First-principles data

Formula & System & Theory & Remark & Thermodynamically stable charge state [e] \\
\hline
extra copper atom in a low-density model of amorphous SiO₂ & Fermi level in the centre of the gap & DFT-r2SCAN & not checked against measurements; the glass is a bond-switching model & 1 \\